Calculations on the reaction O-[C3H9Si]* + Hf(NEtMe)4 → O-Hf(NEtMe)3* + [C3H9Si]NEtMe (Hf(NEtMe)4 = tetrakis(ethylmethylamido)hafnium) at a full inhibitor layer of (dimethylamino)trimethylsilane (bound by SiMe3(NMe2) + H* → SiC3H9* + C2H7N; 2.8 per nm²), less one molecule per cell, on amorphous SiO2 with 4.1 OH per nm² (1.45 nm² cell) with rev-vdW-DF2//r2SCAN+rVV10 (remark: not checked against measurements; one patch of a glass that a learned potential made; the slab has a lower form) yield a saddle-point energy relative to the isolated reactants of 1.74 eV, an activation energy Ea referenced to the adsorbed state of 2.49 eV and a ΔE_rxn (separated reactants → adsorbed products) of 0.26 eV.
Calculations on a Ga atom (bonded to 4 O at 1.80 to 1.90 Å) (the higher in coupling of 2 such) in reduced-density amorphous InGaZnO₄ (ρ = 5.24 g cm⁻³) (quenched structure 5, no defects) with HSE06 on r2SCAN geometries (remark: such values missed their lab check; a learned potential made the glass; the sign means little, as η is near 1) yield a ⁷¹Ga quadrupole coupling C_Q (eQV_zz/h) of 12.7 MHz.